DFT results

crystal & system & method & remark & E$_B$(C 1s) (adsorbate-free surface E$_{vac}$ = 0, calibrated to one experimental line) [eV] \\
\hline
bare rutile SnO2(110) & C atom (in C9H17HfN2; bonded to 3 H and N; C-N 1.45 Å; one of 3 alike) of reacted HfCp(NMe2)3 (split into C9H17HfN2 (on O) and C2H6N (on Sn)), coverage 0.78 per nm² & HSE06 ΔSCF on r²SCAN+rVV10 geometries & its lab check passed, but had no case like this; other products may be lower & 291.64 \\
fluorinated bixbyite Y$_2$O$_3$(111) with a bridging fluorine density of 3.1 × 10¹⁴ cm⁻² & C atom (in CHO2; bonded to H and 2 O) of reacted HCOOH (split into CHO2 (on Y) and H (on O)), coverage 0.52 per nm² & r²SCAN ΔSCF on r²SCAN+rVV10 geometries & its lab check passed, but had no case like this; other products may be lower; less sure, as electrons probably drifted into a level that the hole pulls down & 293.45 \\